Computed values

According to DSH, RhSbO<sub>4</sub> in P2<sub>1</sub>/c, monoclinic has a calculated largest spacing between adjacent energy levels near the Fermi level of 3.234 eV and a calculated gap between the highest occupied and lowest unoccupied levels of 3.234 eV.